Crystal; System; Functional; Remark; Result
intermediate in the gas-phase formation of BHCl2 and Al(CH3)2Cl from BCl3 and AlH(CH3)2 via ligand exchange; singlet state, after bond formation but before bond cleavage; ωB97X-D3(BJ); -; "boron–chlorine distance for the bond that the reaction cleaves 2.01 Å; Mayer bond order of the B–Cl bond broken in the reaction 0.70; aluminum–hydrogen distance for the bond that the reaction cleaves 1.81 Å; Mayer bond order of the Al–H bond broken in the reaction 0.34; distance between the B and H atoms that become bonded in the reaction 1.26 Å; MBO(B–H) for the bond formed during the reaction 0.62"
gaseous [BCl2(NEt2)]2; -; PBE0-D3(BJ); -; "B-Cl bond distance, center to ligand 1.831 Å; shortest B-N distance, centre to ligand 1.610 Å; longest boron-nitrogen distance from centre to ligand 1.618 Å; partial charge on the central B from IAO population analysis 0.21 e; atoms-in-molecules (AIM) charge of the central B atom 2.08 e; M···M distance (M = central atom) 2.200 Å"
gaseous BCl(OMe)⁺; singlet, cation of: chloro(methoxo)boron; ωB97X-D3(BJ); -; "B–Cl interatomic distance 1.636 Å; B–O interatomic distance 1.222 Å; Cl–B–O interatomic angle 180 degrees"
gaseous BCl2(OSiH3)⁻; doublet, anion of: dichloro(siloxy)borane; ωB97X-D3(BJ); the ion is at best metastable; "distance between the central B atom and a coordinating Cl atom 1.866 Å; B–O interatomic distance 1.429 Å; θ(Cl–B–Cl) 111 degrees; Cl–B–O interatomic angle 113 degrees"
the transition state of the gas-phase addition WOCl4 + BCl3 → W(BCl2O)Cl5; singlet path, step 2 of 2; ωB97X-D3(BJ); -; "boron–chlorine distance for the bond that the reaction cleaves 2.25 Å; Mayer bond order of the B–Cl bond broken in the reaction 0.47; distance between the W and Cl atoms that become bonded in the reaction 2.45 Å; MBO(W–Cl) for the bond formed during the reaction 0.73; distance between the B and O atoms that become bonded in the reaction 1.44 Å; MBO(B–O) for the bond formed during the reaction 0.92"
gaseous BClI⁻; singlet, anion of: chloroiodoboron; ωB97X-D3(BJ); -; "B–Cl interatomic distance 1.852 Å; B–I interatomic distance 2.429 Å; Cl–B–I interatomic angle 102 degrees"
gaseous BCl3(AsH3); name: (arsine)trichloroboron; ωB97X-D3(BJ); -; "distance between the central B atom and a coordinating Cl atom 1.818 Å; B–As interatomic distance 2.114 Å; As–B–Cl interatomic angle 104 degrees; θ(Cl–B–Cl) 114 degrees"
gaseous BCl2(NH2); name: aminodichloroborane; ωB97X-D3(BJ); -; "distance between the central B atom and a coordinating Cl atom 1.764 Å; B–N interatomic distance 1.388 Å; θ(Cl–B–Cl) 119 degrees; Cl–B–N interatomic angle 120 degrees"
ligand-exchange pathway from BCl3 + SiH4 to BHCl2 + SiH3Cl in the gas phase; -; ωB97X-D3(BJ); -; "B–Cl bond distance (reacting bond, first reactant) 1.74 Å; Mayer bond order in reactant 1 of the B–Cl bond involved in the reaction 1.33; net charge on the B atom in reactant 1 by Hirshfeld partitioning 0.16 e; internuclear distance of the reacting Si–H bond in the second reactant 1.48 Å; Mayer bond order (MBO) of the reactive Si–H bond in the second reactant 0.96; Si Hirshfeld charge (reactant 2) 0.29 e"
gaseous BCl(AsH3)⁻; doublet, rearranged, anion of: (arsine)chloroboron; ωB97X-D3(BJ); -; "B–Cl interatomic distance 1.872 Å; B–As interatomic distance 2.046 Å"
transition state for the gas-phase ligand-exchange reaction BCl3 + Zn(C2H5)2 → BCl2CH2CH3 + Zn(C2H5)Cl; reaction path with 2S+1 = 1; ωB97X-D3(BJ); -; "r(B–Cl) for the bond being broken 1.79 Å; Mayer bond order of the breaking B–Cl bond 1.18; r(Zn–C) for the bond being broken 2.01 Å; Mayer bond order of the breaking Zn–C bond 0.81; incipient B–C bond distance 2.49 Å; Mayer bond order of the forming B-C bond 0.20"
gaseous BCl3(NH3); -; PBE0-D3(BJ); -; "B-Cl bond distance, center to ligand 1.828 Å; B-N bond distance, center to ligand 1.612 Å; partial charge on the central B from IAO population analysis 0.15 e; atoms-in-molecules (AIM) charge of the central B atom 2.06 e"
transition state for the gas-phase ligand-exchange reaction BCl3 + Si2H6 → BHCl2 + SiH3SiH2Cl; reaction path with 2S+1 = 1; ωB97X-D3(BJ); -; "r(B–Cl) for the bond being broken 1.95 Å; Mayer bond order of the breaking B–Cl bond 0.80; r(Si–H) for the bond being broken 1.85 Å; Mayer bond order of the breaking Si–H bond 0.32; incipient B–H bond distance 1.25 Å; Mayer bond order of the forming B-H bond 0.64"
the transition state of the gas-phase protolysis BCl3 + CH3CH(CH3)OH → BCl2OCH(CH3)2 + HCl; singlet path; ωB97X-D3(BJ); -; "r(B–Cl) for the bond being broken 2.35 Å; Mayer bond order of the breaking B–Cl bond 0.54; r(H–O) for the bond being broken 1.20 Å; Mayer bond order of the breaking H–O bond 0.40; incipient B–O bond distance 1.46 Å; Mayer bond order of the forming B-O bond 0.96"
an intermediate of the gas-phase ligand exchange WCl6 + BH3 → WHCl5 + BH2Cl; singlet, with both the old and the new bonds; ωB97X-D3(BJ); -; "distance between the B and Cl atoms that become bonded in the reaction 1.85 Å; MBO(B–Cl) for the bond formed during the reaction 0.89"
ligand-exchange pathway from B(CH3)3 + AlCl3 to BCl(CH3)2 + Al(CH3)Cl2 in the gas phase; -; ωB97X-D3(BJ); -; "interatomic distance R(B-Cl) of the newly created bond in the first product 1.78 Å; Mayer bond order (MBO) of the newly formed B–Cl bond in the first product 1.27; partial atomic charge (Hirshfeld) on B in product 1 0.20 e; distance between the newly bonded Al and C atoms in the second product 1.93 Å; Mayer bond index for the Al-C bond formed in the second product 1.13; Hirshfeld charge of the aluminum atom in the second product 0.56 e"
activated complex of the gas-phase reaction in which Si2H6 silylates BCl3 to yield BCl2SiH3 and SiH3Cl; reaction path with 2S+1 = 1; ωB97X-D3(BJ); -; "r(B–Cl) for the bond being broken 1.87 Å; Mayer bond order of the breaking B–Cl bond 1.00; Si···Si distance (breaking bond) 2.77 Å; Mayer bond order (MBO) of the Si–Si bond being broken 0.33; incipient B–Si bond distance 2.15 Å; Mayer bond order of the forming B-Si bond 0.68"
the gas-phase silylation BCl3 + SiH4 → BCl2SiH3 + HCl; -; ωB97X-D3(BJ); -; "B–Cl bond distance (reacting bond, first reactant) 1.74 Å; Mayer bond order in reactant 1 of the B–Cl bond involved in the reaction 1.33; net charge on the B atom in reactant 1 by Hirshfeld partitioning 0.16 e; internuclear distance of the reacting H–Si bond in the second reactant 1.48 Å; Mayer bond order (MBO) of the reactive H–Si bond in the second reactant 0.96"
gaseous BCl(NH2)⁺; singlet, cation of: amidochloroboron; ωB97X-D3(BJ); -; "B–Cl interatomic distance 1.622 Å; B–N interatomic distance 1.328 Å; Cl–B–N interatomic angle 180 degrees"
the gas-phase ligand exchange BCl3 + SiH2Cl2 → BHCl2 + SiHCl3; -; ωB97X-D3(BJ); -; "B–Cl bond distance (reacting bond, first reactant) 1.74 Å; Mayer bond order in reactant 1 of the B–Cl bond involved in the reaction 1.33; net charge on the B atom in reactant 1 by Hirshfeld partitioning 0.16 e; internuclear distance of the reacting Si–H bond in the second reactant 1.47 Å; Mayer bond order (MBO) of the reactive Si–H bond in the second reactant 0.94; Si Hirshfeld charge (reactant 2) 0.35 e"
post-reaction complex of the ligand exchange BCl3 + Al(CH3)3 → BCl2CH3 + Al(CH3)2Cl in the gas phase; calculated as a singlet; ωB97X-D3(BJ); -; "boron–chlorine distance for the bond that the reaction cleaves 1.99 Å; Mayer bond order of the B–Cl bond broken in the reaction 0.75; aluminum–carbon distance for the bond that the reaction cleaves 3.91 Å; Mayer bond order of the Al–C bond broken in the reaction 0.00; distance between the B and C atoms that become bonded in the reaction 1.57 Å; MBO(B–C) for the bond formed during the reaction 1.27"
gas-phase insertion reaction of SiH2 with BCl3 giving BCl2SiH2Cl; -; ωB97X-D3(BJ); -; "d(B–Cl) of the broken bond in the product 3.34 Å; B-Cl Mayer BO (cleaved bond, product) 0.00; r_B–Si (new bond, product geometry) 2.01 Å; BO_Mayer(B–Si) of the new bond in the product 0.94; r_Si–Cl (new bond, product geometry) 2.05 Å; BO_Mayer(Si–Cl) of the new bond in the product 1.14"
gaseous BCl(NH2)2; name: diaminochloroborane; ωB97X-D3(BJ); -; "B–Cl interatomic distance 1.793 Å; distance between the central B atom and a coordinating N atom 1.409 Å; Cl–B–N interatomic angle 118 degrees; θ(N–B–N) 125 degrees"
post-reaction complex of the ligand exchange MoCl5 + BH3 → MoHCl4 + BH2Cl in the gas phase; doublet spin state; ωB97X-V; -; "distance between the B and Cl atoms that become bonded in the reaction 1.78 Å; MBO(B–Cl) for the bond formed during the reaction 1.23"
gaseous BCl2(NMe3); name: dichloro(trimethylamine)boron; ωB97X-D3(BJ); -; "distance between the central B atom and a coordinating Cl atom 1.816 Å; B–N interatomic distance 1.620 Å; θ(Cl–B–Cl) 114 degrees; Cl–B–N interatomic angle 111 degrees"
gaseous BCl3; name: boron trichloride; ωB97X-D3(BJ); -; "distance between the central B atom and a coordinating Cl atom 1.739 Å; θ(Cl–B–Cl) 120 degrees"
gas-phase insertion transition state [BCl3···SiF2]‡ leading to BCl2SiClF2; reaction path with 2S+1 = 1; ωB97X-D3(BJ); -; "r(B–Cl) for the bond being broken 1.79 Å; Mayer bond order of the breaking B–Cl bond 1.16; incipient B–Si bond distance 2.54 Å; Mayer bond order of the forming B-Si bond 0.36; incipient Si–Cl bond distance 2.88 Å; Mayer bond order of the forming Si-Cl bond 0.18"
intermediate of the gas-phase ligand exchange BCl3 + Al(N(CH3)2)3 → BCl2N(CH3)2 + Al(N(CH3)2)2Cl; singlet state, after bond formation but before bond cleavage; ωB97X-D3(BJ); -; "boron–chlorine distance for the bond that the reaction cleaves 2.02 Å; Mayer bond order of the B–Cl bond broken in the reaction 0.74; aluminum–nitrogen distance for the bond that the reaction cleaves 1.99 Å; Mayer bond order of the Al–N bond broken in the reaction 0.65; distance between the B and N atoms that become bonded in the reaction 1.56 Å; MBO(B–N) for the bond formed during the reaction 0.91"
the transition state of the gas-phase protolysis BCl3 + HN(CH3)2 → BCl2N(CH3)2 + HCl; singlet path; ωB97X-D3(BJ); -; "r(B–Cl) for the bond being broken 2.74 Å; Mayer bond order of the breaking B–Cl bond 0.28; r(H–N) for the bond being broken 1.17 Å; Mayer bond order of the breaking H–N bond 0.53; incipient B–N bond distance 1.51 Å; Mayer bond order of the forming B-N bond 0.99"
gaseous BCl2Br; -; PBE0-D3(BJ); -; "B-Cl bond distance, center to ligand 1.735 Å; B-Br bond distance, center to ligand 1.898 Å; partial charge on the central B from IAO population analysis 0.08 e; atoms-in-molecules (AIM) charge of the central B atom 1.94 e"
gaseous BCl3(CO); -; PBE0-D3(BJ); -; "B-Cl bond distance, center to ligand 1.815 Å; B-C bond distance, center to ligand 1.633 Å; partial charge on the central B from IAO population analysis 0.03 e; atoms-in-molecules (AIM) charge of the central B atom 2.04 e"
bimolecular gas-phase addition step BCl3 + MoO2Br2 → MoO(BCl2O)Br2Cl; -; ωB97X-D3(BJ); -; "d(B–Cl) of the broken bond in the product 3.41 Å; B-Cl Mayer BO (cleaved bond, product) 0.00; r_Mo–Cl (new bond, product geometry) 2.28 Å; BO_Mayer(Mo–Cl) of the new bond in the product 1.11; r_B–O (new bond, product geometry) 1.35 Å; BO_Mayer(B–O) of the new bond in the product 1.28"